Q: What does PET-MAD-S 1.6 (machine-learned potential) give for the orthorhombic VTiGe2Si2(110) surface (space group No. 22) (slab thickness = 6.3 Å)?
A: The surface energy is 1.7 J/m².

Task: estimate the DFT-LDA result for a substitutional arsenic impurity at the tin site in trigonal ordered Sn0.125Si0.875 (space group No. 156) (1/4 substitution).
Answer: density of states within about 0.4 eV of the Fermi level 0.133 states/eV per atom

Task: estimate the DFT (PBEsol) result for rhombohedral Co6FeMnSi8 (space group No. 146).
Answer: net magnetic moment 0.1 μB per atom

Task: estimate the HSE06 hybrid DFT result for the α-sodium metaaluminate(11-20) surface (slab thickness = 8.6 Å).
Answer: ionization potential 6.1 eV

Task: estimate the DFT (PBE) result for Si4SnGe3 (space group P21/m).
Answer: volume 23 Å³ per atom

Q: What does PBE+D3(BJ) give for a neutral tungsten-on-molybdenum antisite defect (next to 3 S and 3 Se) in monoclinic MoWSSe3 (space group No. 8) (24-atom supercell)?
A: The calculated widest gap near the Fermi level is 0.827 eV and the calculated gap between filled and empty levels is 0.827 eV.

Q: What does r²SCAN+SOC give for a neutral tantalum vacancy (12-fold site) in monoclinic V3Ta3B4 (space group No. 10) (30-atom supercell, elemental reference states) (remark: doubtful: it includes the strain energy of another functional's geometry)?
A: The formation energy is 3.6 eV.

Q: What does SevenNet-0+D3(BJ) (machine-learned potential) give for a 2D sheet of monoclinic CaH4CdO4 (space group No. 10) (number of layers: 1)?
A: The formation energy is -1.5 eV per atom.

Q: What does r2SCAN meta-GGA give for the lacunar spinel GaMo4Se8(001) surface (slab thickness = 15.2 Å)?
A: The net magnetic moment is 0.1 μB per atom.

Q: What does PBE+D3(BJ) give for HgIn2 (space group I4/mmm)?
A: The density of states within about 0.4 eV of the Fermi level is 0.429 states/eV per atom.

Task: estimate the r2SCAN meta-GGA result for a (001)-oriented film of nickel monosilicide (NiSi) (≈11 Å thick, Ni → Pd substitution at the outermost Ni sites).
Answer: density of states within about 0.2 eV of the Fermi level 0.295 states/eV per atom

Q: What does DFT (PBEsol) give for monoclinic zinc germanium nitride (ZnGeN2) (space group No. 14)?
A: The lattice constant a is 5.473 Å, the lattice constant b is 6.371 Å, the lattice constant c is 5.470 Å, the density is 5.784 g/cm³, the mean distance to the nearest neighbour is 1.890 Å and the β of the conventional cell is 91.15 °.

Q: What does vdW-DF2 give for a 2D sheet of zirconium trisulfide (ZrS3)?
A: The ionization potential is 6.3 eV.

Task: estimate the r2SCAN meta-GGA result for the (100) surface of AgCuNiSn (space group Pmn21) (6.7 Å film) (remark: doubtful).
Answer: density of states within about 0.2 eV of the Fermi level 0.577 states/eV per atom

Task: estimate the r2SCAN meta-GGA result for Ga3As2PO12 (space group C2).
Answer: density 3.991 g/cm³, lattice constant a 8.534 Å, lattice constant b 5.014 Å, lattice constant c 11.32 Å, β of the conventional cell 90.03 ° and mean distance from P to its 4 nearest neighbours 1.536 Å

Q: What does mBJ give for tetragonal ZrTiBa2O6 (space group No. 123) (remark: doubtful)?
A: The hole mass (harmonic mean over directions) is 1.516 m_e.